Simulation summary

Compound; Space group; System; Theory; Remark; Result
DyOF (dysprosium oxyfluoride); No. 166; -; OFR2; -; volume 13.0 Å³ per atom
K₂VBr₆; No. 12; -; PET-OMat-S (machine-learned potential); -; volume 32.7 Å³ per atom
ordered Cs₀.₅K₀.₅O; No. 15; neutral missing potassium atom, vs. pure elements, 32 atoms/cell; DFT (PBEsol); doubtful: the cell's symmetry or starting geometry may have kept it from a lower structure; defect formation energy 1.94 eV
MgCd2HgTe4; P3m1; -; r2SCAN meta-GGA; -; hole mass (harmonic mean over directions) 0.195 m_e